1. gaseous MgC18H40N2Si2 in the saturated vapor over solid Mg2(C9H20NSi)4 (C9H20NSi has SMILES C[Si](C)(C)[N-]C1CCCCC1), molecular solid, P1̄, 1 f.u. per primitive cell: rev-vdW-DF2 (remark: this method missed its lab check on differences between like compounds; melting and decomposition are ignored; this method overstates metal-organics' vapor pressures, on average over tenfold; a very soft mode may overstate the entropy and pressure; this functional's sublimation energies depend on the pseudopotentials) vapor mole fraction yi at P_sat = 1 Torr 1
2. gaseous In2(mmp)2(Me)4 in the saturated vapor over solid In2(mmp)2(Me)4, molecular crystal, sp. gr. P21/c, Z(primitive) = 2: PBE0-D4//rev-vdW-DF2 (remark: the same calculation in rev-vdW-DF2 missed its lab check on differences between like compounds; melting and decomposition are ignored; this method overstates metal-organics' vapor pressures, on average over tenfold) vapor mole fraction yi at P_sat = 1 Torr 1
3. gaseous GaC9H21S3 in the saturated vapor over solid Ga2(C3H7S)6 (C3H7S has SMILES CC(C)[S-]), molecular crystal, space group P-1, 1 formula unit per primitive cell, hypothetical packing copied from the Al analogue, an ordered model of a disordered crystal: r2SCAN-D4//rev-vdW-DF2 (remark: the same calculation in rev-vdW-DF2 missed its lab check on differences between like compounds; melting and decomposition are ignored; this method overstates metal-organics' vapor pressures, on average over tenfold) vapor mole fraction yi at P_sat = 1 Torr 0.27
4. gaseous GaC9H23N2O in the saturated vapor over solid Ga2(C7H17N2O)2(Me)4 (C7H17N2O has SMILES CN(C)CC([O-])CN(C)C), molecular crystal, space group P-1, 1 formula unit per primitive cell, hypothetical packing copied from the In analogue, an ordered model of a disordered crystal: PBE0-D4//rev-vdW-DF2 (remark: the same calculation in rev-vdW-DF2 missed its lab check on differences between like compounds; melting and decomposition are ignored; this method overstates metal-organics' vapor pressures, on average over tenfold) vapor mole fraction yi at P_sat = 1 Torr 0.93
5. gaseous ZrC10H27N3Si in the saturated vapor over solid Zr2(C6H15NSi)2(NMe2)4 (C6H15NSi has SMILES CC[Si]([N-2])(CC)CC), molecular crystal, space group P21/c, 2 formula units per primitive cell, hypothetical packing copied from the Ti analogue: rev-vdW-DF2 (remark: this method missed its lab check on differences between like compounds; melting and decomposition are ignored; this method overstates metal-organics' vapor pressures, on average over tenfold; this functional's sublimation energies depend on the pseudopotentials) vapor mole fraction yi at P_sat = 1 Torr 8.2e-19
6. gaseous Al2(C8H15N2)2(Et)4 in the saturated vapor over solid Al2(C8H15N2)2(Et)4 (C8H15N2 has SMILES CCC(C)N=C1CCC[N-]1), molecular crystal, sp. gr. P21/c, Z(primitive) = 2: rev-vdW-DF2 (remark: this method missed its lab check on differences between like compounds; melting and decomposition are ignored; this method overstates metal-organics' vapor pressures, on average over tenfold; this functional's sublimation energies depend on the pseudopotentials) vapor mole fraction yi at P_sat = 1 Torr 8.6e-05
7. gaseous MoC4F6O4 in the saturated vapor over solid Mo2(O2CCF3)4, molecular solid, P1̄, 1 f.u. per primitive cell: PBE0-D4//rev-vdW-DF2 (remark: the same calculation in rev-vdW-DF2 missed its lab check on differences between like compounds; melting and decomposition are ignored; this method overstates metal-organics' vapor pressures, on average over tenfold; a very soft mode may overstate the entropy and pressure) vapor mole fraction yi at P_sat = 1 Torr 2.8e-26